* monoclinic ZnGaInO4 in P2/m, No. 10, silicon substitutional on gallium complexed with a lithium substitutional on zinc, cation-ordered supercell, global-minimum configuration found per charge state: HSEsol (remark: the supercell may bias an open shell's anisotropy; not checked against measurements) gradient of formation energy against tensile biaxial strain, (001) plane, charge +1, p-type limit (E_F at VBM) 200 meV/%, strain derivative of the defect formation energy under uniaxial tension along [100], charge state +1, Fermi level at the VBM 25 meV/%
* baddeleyite-type HfO2, ruthenium in an interstitial position, most stable configuration of each charge state: DD-r2SCAN (remark: the spin is unsure; the supercell may bias an open shell's anisotropy; not checked against measurements) gradient of formation energy against tensile biaxial strain, (001) plane, charge +2, p-type limit (E_F at VBM) -170 meV/%, strain derivative of the defect formation energy under uniaxial tension along [100], charge state +2, Fermi level at the VBM -32 meV/%
* hexagonal La2O3 in P-3m1, Y on La's site, in its lowest form at each charge: DD-r2SCAN (remark: the supercell may bias an open shell's anisotropy; not checked against measurements) gradient of formation energy against tensile biaxial strain, (001) plane, charge -1, p-type limit (E_F at VBM) -4 meV/%, dE_f/dε for uniaxial stress ∥ [100] (ε > 0 in tension, q = -1, E_F = E_VBM, min. over orientations) -10 meV/%, maximum strain derivative of the defect formation energy over orientations, uniaxial tension along [100], charge state -1, Fermi level at the VBM 4 meV/%
* beta-Si3N4, gallium substitutional on silicon, most stable configuration of each charge state: DD-r2SCAN (remark: the supercell may bias an open shell's anisotropy; not checked against measurements) strain derivative of the formation energy in charge state 0 under tensile biaxial strain in the (001) plane -222 meV/%, minimum ∂E_form/∂ε over orientations, uniaxial tension along [100] with lateral relaxation, charge state 0 -81 meV/%, strain derivative of the defect formation energy for uniaxial stress along [100] (tensile strain positive), charge state 0, maximum over defect orientations -33 meV/%